DFT results

| crystal | space group | theory | remark | relative energy E_rel (reference: Fddd structure) [meV per atom] |
|---|---|---|---|---|
| tetragonal Ge₂Ti | I4/mmm | MACE-MPA-0 (machine-learned potential) | - | 141.9 |
| orthorhombic Si₂Ta | Cmcm | LDA | doubtful: it includes the strain energy of another functional's geometry | 182.2 |